{"compound": "a single Au adatom at a B step (with a triangular microfacet) of Ru(0001)", "method": "transition-state theory on r2SCAN+rVV10 with PBEsol's prefactor", "remark": "this method missed its lab check on barriers; the slab's magnetism may be an artefact", "rate per path of hopping along the step's foot (25 °C) [s⁻¹]": 7200, "rate per path of hopping along the step's foot (100 °C) [s⁻¹]": 330000, "rate per path of hopping along the step's foot (250 °C) [s⁻¹]": 2.6e+07, "rate per path of hopping along the step's foot (400 °C) [s⁻¹]": 2.9e+08}